Computed values

At the PET-OMAD-S (machine-learned potential) level, rhombohedral Al1 In6 Sb7 in R3m (+2% [0001] uniaxial strain, lateral dimensions fixed) shows an E_strained − E_unstrained of 3.430 meV atom⁻¹ and a uniaxial stress (+ tensile, − compressive) of 1.586 GPa.
At the PET-OMAD-S (machine-learned potential) level, Ba4In in I4/m shows an enthalpy of formation of -0.19 eV atom⁻¹.
According to r2SCAN, tetragonal Fe4 Ga1 In1 Ni2 in P-4m2 (in the unit cell of Fe4Ni2AlGa) has a net magnetic moment μ of 1.32 Bohr magnetons per atom.
At the GFN1-xTB (tight binding) level, InGa2Al2P5 in I-4m2 (-1.5% biaxial strain in the (001) plane) shows an E_strained − E_unstrained of 3.187 meV atom⁻¹ and a mean biaxial stress (tension positive) of -1.524 GPa.
According to PBEsol, Ir2BC3 in Fmm2 has an atomic volume of 8.8 Å³ per atom.
According to r2SCAN, Cu2Sc2SiGeSe8 in C2 has an enthalpy of formation of -0.82 eV atom⁻¹.
According to PBEsol+D3, β-tetrathiafulvalene (C6H4S4) (under 4.5 GPa pressure) has a directionally averaged hole effective mass (harmonic mean) of 1.664 m_0.
According to MACE-MPA-0 (machine-learned potential), trigonal Ge2 Ni1 Pd1 Pt2 in P3m1 (-1.5% uniaxial deformation along [1-100]) has an atomic volume of 15.2 Å³ per atom.